First-principles data

Crystal  Space group  Functional  Magnetic moment [μB per atom]
ScY3P4  R3m, #160  r²SCAN  0.00